- (001)-oriented MnCu4Se4 surface [#121], 5.6 Å thick film: r2SCAN average nearest-neighbour interatomic distance 2.343 Å, z_max − z_min of the slab's atomic positions 5.028 Å, shortest interatomic distance 2.280 Å
- IrB [P4/nmm], (100) surface, 12.8 Å film: HSE06 computed Eg 0.00 eV
- monoclinic tungstia [#14]: RS-DDH computed largest gap near EF 3.306 eV, computed energy gap between occupied and unoccupied states 3.306 eV [experimental value: band gap = 2.8 eV (n-type)]
- (100)-oriented HgBaAsF surface [#129], 6.7 Å thick film: PBEsol CBM depth below vacuum 3.31 eV
- AlPdPt2 [#127], gallium-on-aluminum substitution, 1 of 8 replaced: HSE06 (remark: doubtful: the cells may differ in a second way, such as a distortion that only some of them made, so their differences needn't come from the stated change) average DOS within approximately ±0.4 eV of the Fermi level 0.403 states/eV per atom
- ordered GaAs0.5Sb0.5 [#1], tin-on-gallium substitution (site 4 of 4), 1 of 16 replaced: PET-MAD-S 1.6 (machine-learned potential) ΔE_sub 0.81 eV
- Mg3Cd3Zn2O8 [C2/m], Ga substituting for Zn, 1 in 4: PBEsol computed largest gap near EF 0.946 eV, computed energy gap between occupied and unoccupied states 0.000 eV
- Ag3PdSc4 [#123], neutral antisite silver on the scandium sublattice (8-fold site), 32-atom cell, chemical potentials of the pure elements: MS-B86bl (remark: doubtful: it includes the strain energy of another functional's geometry) defect formation energy 0.82 eV
- stannite Cu2HgSiTe4 [I-42m], Ni substituting for Cu, 1 in 10: MS1 (remark: doubtful: it includes the strain energy of another functional's geometry) ΔE_sub 0.57 eV
- CoFeCaC2 [#119]: MACE-MPA-0 (machine-learned potential) ΔEf -0.12 eV per atom
- Ir2Ta, thin (010)-oriented layer, ~12 Å thick, outermost Ir replaced by Au: PBEsol average nearest-neighbour interatomic distance 2.708 Å, vertical height h between the lowest and highest atoms 9.997 Å, nearest-neighbour separation between a substitutional atom and the host film 2.749 Å
- Hf12TeS3 [P1]: PBEsol computed Eg 0.00 eV